PtNiTi$_2$Si$_2$ (P$\bar{4}$m2) was studied in PET-OMat-S (machine-learned potential), where its E$_{mix}$ (ref. TiNiSi and TiPtSi, both F$\bar{4}$3m) equals 10.58 meV per atom.